Crystal & Space group & System & Theory & Remark & Result \\
\hline
La-substituted wurtzite AlN (16.7% cation-site substitution) & - & (0001) film at -1% biaxial strain, one quasi-random Al40La8N48 cell, lowest unconstrained path found for polarization reversal in 48 formula units & r2SCAN meta-GGA & not checked against measurements & switching barrier 45.7 meV per formula unit \\
first intermediate in the aqueous cleavage of the Si-Si bond of SiH(OH)-SiH2 in the ring SiH(OH)(SiH2)4 (a cluster model of amorphous silicon) by HF & - & 3 further explicit waters, etchant at 1 mol/L, associative path; at this point: adduct & ωB97M-V/SMD//B3LYP-D4 & - & Si-Si Wiberg bond order (bond to the leaving group) 0.93; intrinsic atomic orbital charge on the central Si 0.85 e; intrinsic atomic orbital charge on the leaving Si 0.17 e; Si-F Wiberg bond order (new bond) 0.36 \\
amorphous SiO2 with 4.1 OH per nm² & - & C atom (in C9H24HfN3; bonded to 3 H and N; one of 3 alike) of the adsorbed product of the step O-H* + Hf(NEtMe)4 → O-Hf(NEtMe)3* + HNEtMe, coverage 0.69 per nm² & r2SCAN on r2SCAN+rVV10 geometries & one small patch, and a learned potential made the glass; the surface is metastable, as it has a lower form; the product may have lower forms & Bader charge of C (ground state) 0.40 e; Bader charge of C (with the core hole, counting its charge) -0.74 e; adsorbate's gain of Bader electrons with the core hole (which overstates the charge transfer) 0.09; range of the initial-state C 1s shifts over the like atoms (highest less lowest) 0.36 eV \\
substitutional H on an O site in amorphous indium zinc oxide (In/Zn = 1/3) & - & mean over 10 sites with 1 In + 3 Zn around the site & HSE06 hybrid DFT & a learned potential made the glass; not checked against measurements; leaves out levels buried in the valence band; some of its traps are shallow in r2SCAN, and may ionise in a larger cell & filled Kohn-Sham defect level relative to the conduction band minimum (charge -1) -0.55 eV \\
SrF$_2$ (111) surface & - & reaction Sr* + 2 F* + 2 Al(CH3)3(g) → Sr vacancy + Sr(CH3)2(g) + 2 AlF(CH3)2(g) at a top Sr atom (originally bonded to 7 F), 1.29 nm² cell & HSE06-D3(BJ)//r2SCAN+rVV10 & r2SCAN+rVV10 missed its lab check on which materials etch & overall reaction energy per atom removed 7.97 eV \\
C vacancy with 4 N in place of 4 Si beside it near the interface of SiO2 on the polar faces of 4H-SiC & - & 3.8 Å into the 4H-SiC from interface 1, the Si face, (0001), of 4H-SiC against SiO2 & HSE06 hybrid DFT & one site in one model & net spin moment (charge state +2) 0.00 μB \\
unsupported 6-cation-layer (001) slab cleaved from ferroelectric o-ZrO$_2$ (Pca21) & - & polar axis c, at -1.5% biaxial strain, bare, faces named by its polarization as cut & r2SCAN+rVV10 & not checked against measurements; the film left that phase as it relaxed, and what it became depends on the search & excess stress per face along the cell's 4.99 Å edge (positive if tensile) 3.66 N/m; excess stress per face perpendicular to the cell's 4.99 Å edge (positive if tensile) 12.44 N/m; magnitude of the shear excess stress per face along the cell's 4.99 Å edge 5.88 N/m \\
SF$_6$ on clean α-Al$_2$O$_3$(0001) & - & coverage 0.73 per nm², intact & rev-vdW-DF2//r2SCAN+rVV10 & not checked against measurements & adsorption energy (negative if bound) -0.33 eV \\
Si3N4 & P63/m & β-Si3N4-type structure, in hydrostatic tension & r2SCAN meta-GGA & - & volume change (at 0.8% mean linear strain) 2.4 %; volume change (at 2% mean linear strain) 6.1 %; volume change (at 4% mean linear strain) 12.5 %; volume change (at 6% mean linear strain) 19.1 %; volume change (at 8% mean linear strain) 26.0 %; volume change (at 10% mean linear strain) 33.1 % \\
reaction Rh(C2H4)2(acac)* + H* → Rh(C2H4)2* + Hacac* on Rh(111) & - & Hacac: acetylacetone (enol), acac: acetylacetonate & rev-vdW-DF2 & this method missed its lab check; only an estimate, as no saddle converged & activation barrier from the separately adsorbed reactants 0.93 eV \\
the reaction N2O* → N2* + O* on Ru(0001) & - & - & rev-vdW-DF2 & - & N-O distance in the transition state (breaking bond) 1.43 Å; magnitude of the transition state's imaginary frequency (rigid slab) 54 cm-1; net Bader charge on the adsorbate in the transition state -1.20 e; zero-point correction to the forward barrier -0.01 eV \\
zinc blende AlN with Mg on 16.7% of the cation sites and Si on 16.7% of the cation sites & - & stress-free, one quasi-random Al32Mg8Si8N48 cell & DFT-LDA & not checked against measurements & lattice constant a 4.354 Å \\
otherwise H-covered Ge(001)-2×1, strained by −1.5% in its plane & - & reaction Cl* + H* → HCl(g) (recombinative desorption) with one atom from each of two neighbouring top atoms that aren't dimerised (GeH-Cl and GeH-H), 2.48 nm² cell & rev-vdW-DF2//r2SCAN+rVV10 & not checked against measurements & reaction energy (to the separated products) 0.48 eV; reaction energy (to the adsorbed products, before desorption) 0.33 eV; desorption energy of the gaseous product 0.14 eV \\
amorphous mixed oxide of indium, gallium and zinc in the atomic proportions 1:1:2 & - & O atom (bonded to 2 In, 1 Ga and 1 Zn; 3.82 Å from the defect) at an O vacancy holding two H (charge 0; as two H on metals; the missing O was bonded to 3 In and 1 Zn; nearest metals In at 2.1 Å, Zn at 2.3 Å, In at 2.5 Å, In at 2.6 Å and Zn at 3.4 Å) & HSE06 on r2SCAN geometries & such values missed their lab check; a learned potential made the glass; includes a lasting rearrangement of the glass & quadrupole coupling C_Q of ¹⁷O -3.28 MHz \\
a-InZnO (In:Zn = 1:5) & - & Zn atom (bonded to 4 O at 1.90 to 2.02 Å), defect-free, quenched sample 2 & r2SCAN meta-GGA & such values missed their lab check; a learned potential made the glass & quadrupole coupling C_Q of ⁶⁷Zn 19.5 MHz; field-gradient asymmetry η 0.49 \\
gaseous WH2Cl3 & - & name: trichlorodihydridotungsten & B2GP-PLYP-D3(BJ)//ωB97X-D3(BJ) & not checked against measurements & anion vertical detachment energy 3.07 eV \\
fluorinated β-Ga2O3(010), with 11.6 F per nm² & - & ligand transfer F* + SiHCl(CH3)2 → Cl* + SiHF(CH3)2, which hands Cl to a top Ga atom (originally bonded to 3 F and 2 O), 1.37 nm² cell & RPBE//r2SCAN+rVV10 & not checked against measurements; the ligand ends on another atom; the surface is metastable, as it has a lower form & reaction energy (from the separated reactants to the separated products) -0.54 eV \\
CHCHCHCHC adsorbed on the Al-terminated θ-CuAl$_2$(001) surface & - & - & rev-vdW-DF2 & - & net Bader charge on the adsorbate -3.86 e; work function change on adsorption (one adsorbate per 1.46 nm²) 0.05 eV; highest harmonic wavenumber of the adsorbate 3030 cm-1 \\
HfSiO4 & I41/amd & interstitial Ti, in the lowest form on its migration path & r2SCAN meta-GGA & not checked against measurements & relaxation volume (charge +2, Fermi level at the valence band top) 11.6 Å³; relaxation volume (charge +2, Fermi level at the conduction band bottom) 19.6 Å³ \\
bare wurtzite ZnO(10-10) & - & ligand transfer O* + TiF4 → O-TiF3* + F*, which hands F to a top Zn atom (originally bonded to 3 O), 1.34 nm² cell & r2SCAN+rVV10 & the saddle may be that of another motion & zero-point correction to the activation barrier (from the adsorbed state) 0.00 eV; zero-point correction to the transition-state energy (relative to the separated reactants) 0.03 eV \\
gaseous CFCl2Br & - & name: bromodichlorofluoromethane & binary-encounter-Bethe (BEB) theory on Hartree-Fock orbitals with an ωB97M-V threshold & not checked against measurements & electron-impact ionization rate coefficient (Maxwellian electrons, kT = 2 eV) 1.7e-16 m³/s; electron-impact ionization rate coefficient (Maxwellian electrons, kT = 3 eV) 1.7e-15 m³/s; electron-impact ionization rate coefficient (Maxwellian electrons, kT = 5 eV) 1.3e-14 m³/s; electron-impact ionization rate coefficient (Maxwellian electrons, kT = 10 eV) 7.5e-14 m³/s \\
the second transition state in the aqueous cleavage of the Ge-Si bond of GeH2(OH)-SiH3 (a cluster model of SiGe) by OH⁻ & - & 3 further explicit waters, etchant at 1 mol/L, associative path; at this point: Ge-Si breaks & ωB97M-V/SMD//B3LYP-D4 & - & Ge-Si Wiberg bond order (bond to the leaving group) 0.29; intrinsic atomic orbital charge on the central Ge 1.06 e; intrinsic atomic orbital charge on the leaving Si -0.23 e \\
gas-phase dissociative attachment (e + GeH(OH) → OH + GeH⁻) & - & - & r2SCAN-D4//ωB97X-D3(BJ) & not checked against measurements & thermochemical threshold energy at 0 K 2.87 eV \\
gas-phase reaction Si(CH3)3(OCH3) + B(OH)(OSiH3)2 → Si(CH3)3(OB(OSiH3)2) + CH3OH & - & second reactant: a molecular model of boron's hydroxyl; surface modeled: silica & ωB97X-D3(BJ) & - & activation entropy at 298 K and 1 bar (from separated reactants, singlet path) -199.8 J/(mol K); zero-point contribution to the activation enthalpy (from separated reactants, singlet path) 3.0 kJ/mol \\
the reaction MoF5* + SiH3* → MoF4* + SiH3F* on Mo(110) & - & - & rev-vdW-DF2 & this method missed its lab check; the path may rise further; only an estimate, as no saddle converged & activation barrier from the separately adsorbed reactants 0.36 eV \\
fcc Ir(111) – a-Ta$_2$N – fcc Ir(111) junction, a-Ta$_2$N melt-quenched and about 10 Å thick & - & the lowest in energy of 3 small samples, listed from the bottom up, close-packed rows parallel, the two leads twinned & r2SCAN meta-GGA & a learned potential made the glass & mean Bader charge of the interlayer's Ta atoms 1.13 e; mean Bader charge of the interlayer's N atoms -1.71 e \\
F-for-O substitution in amorphous In-Ga oxide with 2 In to every 1 Ga & - & at an O site originally bonded to Ga at 1.83 Å, In at 2.03 Å, In at 2.11 Å & HSE06 hybrid DFT & a learned potential made the glass; not checked against measurements; one site in one model & reaction energy of filling the O vacancy (negative if favourable) (from ½F2, charge 0 when empty and +1 when filled, Fermi level at the conduction band minimum) -4.46 eV; reaction energy of filling the O vacancy (negative if favourable) (from ½F2, charge +2 when empty and +1 when filled, Fermi level at the conduction band minimum) -4.08 eV \\
the reaction Al(CH3)3Br* + ScBr2* → Al(CH3)2Br* + Sc(CH3)Br2* on Al/Sc-terminated Al3Sc(111) & - & - & rev-vdW-DF2 & the saddle is only one stage's, and another may be higher; DFT didn't follow the whole path & Al-C distance in the transition state (breaking bond) 3.05 Å; C-Sc distance in the transition state (forming bond) 2.31 Å; magnitude of the transition state's imaginary frequency (rigid slab) 68 cm-1; net Bader charge on the adsorbate in the transition state -0.60 e; zero-point correction to the forward barrier -0.03 eV \\
gaseous AlCl2(NHMe) & - & - & PBE0-D3(BJ) & - & Al-Cl distance (centre to ligand) 2.082 Å; Al-N distance (centre to ligand) 1.747 Å; intrinsic atomic orbital charge on the central Al 1.10 e; Bader charge on the central Al 2.41 e \\
gaseous HfO & - & name: hafnium monoxide & CCSD(T)//ωB97X-D3(BJ) & not checked against measurements; includes a large, rough spin-orbit shift & vertical electron affinity 0.48 eV; adiabatic electron affinity 0.58 eV; anion vertical detachment energy 0.63 eV \\
Ni atom adsorbed on free-standing defective graphene with a tetravacancy, one C and its first-neighbour shell being absent & - & - & HSE06+rVV10 on r2SCAN+rVV10 geometries & the same calculation in r2SCAN+rVV10 missed its lab check & binding energy (at its deepest site, against the free atom, positive if bound) 3.74 eV; energy relative to an adatom on the pristine sheet (at its deepest site) -3.18 eV \\
amorphous mixed oxide of indium, gallium and zinc in the atomic proportions 2:3:1 & - & O atom (neighbours Ga at 1.86 Å (which has 4 O), Ga at 1.91 Å (3 O), In at 2.09 Å (6 O); 3.94 Å from the defect) at an O vacancy holding one H (charge 0; as H on metal; the missing O was bonded to 1 In, 1 Ga and 1 Zn; nearest metals In at 1.9 Å, Zn at 2.1 Å, Ga at 2.3 Å, In at 3.3 Å and In at 3.4 Å) & LAK on r2SCAN geometries & not checked against measurements; a learned potential made the glass; it may ionize in a larger cell; this form is never the stable one in HSE06 & isotropic ¹⁷O hyperfine coupling -58.5 MHz; principal ¹⁷O hyperfine value (smallest in size) -49.8 MHz; principal ¹⁷O hyperfine value (middle in size) -50.0 MHz; principal ¹⁷O hyperfine value (largest in size) -75.6 MHz \\